Calculated properties

r²SCAN predicts that Fe6Al5 (space group C2/m) has a first-neighbor distance r(Fe–Al) of 2.44 Å and a nearest-neighbour spacing d(Fe–Fe) of 2.47 Å.
r²SCAN gives La7In (space group Fm-3m) a formation enthalpy of -0.15 eV per atom.
r²SCAN gives Ca2YBiO6 (space group R3) a C11 of 231 GPa, a C12 of 106 GPa, a C13 of 85.3 GPa, a C33 of 164 GPa, a C44 of 68.6 GPa and a C14 of -1.8 GPa.
r²SCAN gives CuMgO2 (space group P21/m) a first-neighbor distance r(Cu–O) of 1.95 Å and a first-neighbor distance r(Mg–O) of 2.03 Å.